{"compound": "příbramite (copper antimony diselenide)", "method": "r2SCAN", "calculated minimum direct band gap [eV]": 0.806}
{"compound": "hexagonal cadmium sulphide", "system": "(11-20) surface plane, slab thickness = 8.4 Å", "method": "PW91", "calculated minimum direct band gap [eV]": 1.865, "observed": "bulk CdS (wurtzite, P63mc): band gap = 2.42 eV (at Γ)"}